Calculated properties

With r²SCAN, we obtain for a (110) slab of cobalt monoboride (CoB) in #62 (slab thickness = 3.9 Å) a net moment of 0.34 μB/atom.

Calculations on a (0001) slab of CrPt3 in #194 (slab thickness = 11.2 Å) with HSE06 (remark: doubtful: the cells may be in different spin or electronic states, so their differences needn't come from the stated change) yield a net moment of 0.85 μB/atom.

Calculations on the (001) surface of CaCoF4 in I41/a (8.2 Å film) with r²SCAN yield a net moment of 0.50 μB/atom.

Calculations on the (101) surface of NiFe in I41/amd (12.5 Å film) with HSE12s yield a net moment of 2.06 μB/atom.

Calculations on Cu2Ti in #194 with r²SCAN yield a net moment of 0.56 μB/atom.

Calculations on BaCaO6RuSr in #216 with r²SCAN (remark: not the ground state) yield a net moment of 0.20 μB/atom.

Calculations on a (11-20) slab of copper chromium disulfide (CuCrS2) in #160 (slab thickness = 5.2 Å) with r²SCAN yield a net moment of 0.75 μB/atom.

With DD-r²SCANH, we obtain for CmCl3 in #176 a net moment of 1.75 μB/atom.

With r²SCAN+SOC, we obtain for a (110) slab of CoHfIrSc in #216 (slab thickness = 4.5 Å) a net moment of 0.11 μB/atom.

With SCAN, we obtain for Al6Co2Ni2RhRu in #25 a net moment of 0.12 μB/atom.

Calculations on Co2Mn2Ni5 in #12 with r²SCAN yield a net moment of 1.61 μB/atom.

Calculations on a (010) slab of Ni2Pt in #63 (slab thickness = 11.0 Å) with r²SCAN yield a net moment of 0.71 μB/atom.

With PBEsol, we obtain for a (100) slab of Co2SnU2 in #127 (slab thickness = 3.6 Å) a net moment of 0.84 μB/atom.

With PBEsol, we obtain for the (001) surface of WVO4 in P-421m (11.1 Å film) (remark: doubtful: the cell isn't fully relaxed) a net moment of 0.21 μB/atom.

With r²SCAN+rVV10, we obtain for a (110) slab of Co4TaTi5 in #123 (slab thickness = 8.3 Å) (remark: doubtful) a net moment of 0.10 μB/atom.

With rVV10, we obtain for a sheet of INpO in #129 (N = 3 layers) a net moment of 1.33 μB/atom.

Calculations on Co4Pt3Rh in #12 with WC yield a net moment of 1.11 μB/atom.

Calculations on CuIrNi6 in #69 with BEEF-vdW yield a net moment of 0.50 μB/atom.

Calculations on Re4ScU in #186 with PBEsol+SOC (remark: doubtful) yield a net moment of 0.08 μB/atom.

Calculations on the (10-10) surface of KCrS2 in P-3m1 (12.4 Å film) with SCAN yield a net moment of 0.75 μB/atom.

Calculations on Mn6Fe5Ge in Cmmm with PBEsol yield a net moment of 1.41 μB/atom.

With r²SCAN, we obtain for a (110) slab of CrO4Pd in #109 (slab thickness = 4.5 Å) a net moment of 0.00 μB/atom.

Calculations on the (001) surface of Al2V2O7 in C2/c (4.8 Å film) with r²SCAN yield a net moment of 0.18 μB/atom.

With r²SCAN+rVV10, we obtain for a (110) slab of Fe3Ge in #225 (slab thickness = 8.0 Å) a net moment of 1.97 μB/atom.

Calculations on Cl3Cs2CuI3Mn in #42 with M06-SX yield a net moment of 0.40 μB/atom.

With PBEsol, we obtain for the (110) surface of FePtCu2 in P4mm (7.6 Å film) a net moment of 0.79 μB/atom.

Calculations on a (100) slab of B19 AuTi martensite (slab thickness = 4.6 Å) with r²SCAN yield a net moment of 0.89 μB/atom.

Calculations on a (110) film of AuLa3Rh (approximately 12 Å thick, indexed in the ordered unit cell, with Ce on the outermost La sites) with PBEsol yield a net moment of 0.18 μB/atom.

Calculations on B2CNdRh2 in #139 with vdW-DF2 yield a net moment of 0.48 μB/atom.

Calculations on the (100) surface of VSnO4 in I41md (9.8 Å film) with r²SCAN+D3(BJ)-ATM yield a net moment of 0.17 μB/atom.

Calculations on a (010) slab of Co3Si in #63 (slab thickness = 7.3 Å) with LDA yield a net moment of 0.76 μB/atom.

Calculations on NiAsO4 in I41md with TM yield a net moment of 0.17 μB/atom.